When the reaction nPrCOOH → C4H7O* + O* + H* (in which further bonds part too; nPrCOOH = butanoic acid) on clean W(110) (10 Pa gas pressure, 1.13 nm² cell) is calculated with transition-state theory on rev-vdW-DF2//r2SCAN+rVV10 (remark: this method missed its lab check on sticking probabilities; the adsorbed molecule has a nearly broken bond; with estimated vibrations), the Arrhenius activation energy of the reaction from the adsorbed state (250 °C) is 0.46 eV and the log10 of the rate constant of the reaction from the adsorbed state in s⁻¹ (250 °C) is 8.9.
We ran PBE0-D3(BJ)//ωB97X-D3(BJ) on the gas-phase dissociative electron attachment e⁻ + MgH(NEtMe) → MgH + NEtMe⁻ (remark: not checked against measurements) and found that its thermochemical threshold energy at 0 K is 2.27 eV.
We ran r2SCAN on V_N in beta-Si3N4 (3-fold Si-coordinated N site, mean distance 1.74 Å, total magnetic moment 1 μB for q = 0 and 0 μB for q = -1, metastable configuration for q = 0) (remark: such barriers missed their lab check, and real ones can be far lower) and found that its classical capture barrier from the configuration-coordinate curves (electron capture at charge 0) is 0.65 eV, its Marcus capture barrier (electron capture at charge 0) is 0.61 eV, its classical capture barrier from the configuration-coordinate curves (hole capture at charge -1) is 0.72 eV and its Marcus capture barrier (hole capture at charge -1) is 0.53 eV.
We ran rev-vdW-DF2 on HN(CH3)2 adsorbed on CoSi2(110) exposing both Co and Si atoms and found that its zero-point energy change on adsorption is 0.09 eV, its net Bader charge on the adsorbate is 0.10 e, its work function change on adsorption (one adsorbate per 1.21 nm²) is -0.83 eV and its highest harmonic wavenumber of the adsorbate is 3320 cm-1.
When Ti_Li in ferroelectric LiTaO3 (optimal growth conditions for doping, Ti at -1.37 eV and Li at -1.51 eV on a chemical-potential scale where the pure elements are 0) is calculated with r2SCAN with HSE06 band edges (remark: not checked against measurements), the formation energy with Fermi level at valence band top (charge +3) is -12.01 eV, the formation energy with Fermi level at valence band top (charge +2) is -8.12 eV, the formation energy with Fermi level at valence band top (charge +1) is -3.55 eV, the formation energy with Fermi level at valence band top (charge 0) is 1.32 eV, the formation energy with Fermi level at valence band top (charge -1) is 6.40 eV and the formation energy with Fermi level in mid gap is -3.85 eV.
When the ligand transfer Cl* + Zn(C2H5)2 → C2H5* + ZnCl(C2H5), which hands C2H5 to a top Cu atom (originally bonded to 4 Cl) on (001) CuCl2 (1.67 nm^2 surface supercell) is calculated with RPBE//r2SCAN+rVV10 (remark: r2SCAN+rVV10 missed its lab check on barriers; a barrierless path may exist; a higher saddle may lie on the way; a lower magnetic state may exist; a spin crossing wasn't calculated; its electronic state is in doubt; the product has a lower form), the overall barrier (largest rise from any state to a later one, desorption included) is 0.91 eV.
When an extra Mo atom in amorphous hydrogenated SiC (SiC:H) containing 42% H (most stable site in each amorphous cell, cell-averaged) is calculated with PBEsol on r2SCAN geometries (remark: not checked against measurements; the glass is a bond-switching model), the transition level above valence band (+1/0) is 0.47 eV.
We ran r2SCAN+rVV10 on the reaction Cl* + H* → HCl(g) (recombinative desorption; both atoms leave one Ge atom) with both atoms from the first of two neighbouring top atoms that aren't dimerised (GeH-Cl and GeH-H) on otherwise H-covered Si(001)-2×1, with its top two layers of Ge (2.36 nm² cell) and found that its H-Cl distance at the transition state (a bond that the reaction forms) is 1.59 Å, its Ge-H distance at the transition state (a bond that the reaction breaks) is 1.69 Å, its Ge-Cl distance at the transition state (a bond that the reaction breaks) is 2.69 Å and its lower bound on the transition state's imaginary frequency is 694 cm-1.